{"formula": "Li3BiO4", "sg": "Pmn21", "xc": "LDA", "calculated band gap [eV]": 1.3}
{"formula": "In2Ga2Se3Te", "sg": "P3m1", "xc": "HSE06", "calculated band gap [eV]": 0.6}
{"formula": "Bi2PbSnO6", "sg": "R-3", "xc": "PBEsol", "mean electron effective mass [electron masses]": 0.71}
{"formula": "Si4GeSn3", "sg": "Cmm2", "xc": "PET-OMAD-S (machine-learned potential)", "shear modulus (Hill average) [GPa]": 29.17, "Young's modulus (Hill average) [GPa]": 75.59, "Poisson's ratio (Hill average)": 0.296, "Vickers hardness (empirical estimate) [GPa]": 4.405, "longitudinal speed of sound in a polycrystal [km/s]": 4.756, "transverse speed of sound in a polycrystal [km/s]": 2.561}